Formula & Space group & System & Method & Formation energy from the elements [eV per atom] \\
\hline
CuNiSb$_{2}$ & P$\bar{3}$m1 & - & PBE & -0.15 \\
Ru$_{3}$Cu$_{2}$NiAl$_{6}$ & Cmmm & - & PBEsol & -0.58 \\
Ta$_{3}$SnS$_{8}$ & - & free-standing 2D crystal & PBEsol & -0.85 \\
Ba$_{2}$ZrSnO$_{6}$ & P4/mmm & - & PBEsol & -2.85 \\